PBE gives tungsten molybdenum nitride (WMoN2) (P-6m2) a cell parameter a of 2.871 Å, a lattice constant c of 5.759 Å, a density of 12.43 g/cc and a mean nearest-neighbor separation of 2.181 Å.
vdW-DF-cx gives a sheet of Zn2FeO6 a magnetic moment per atom of 0.31 μB per atom.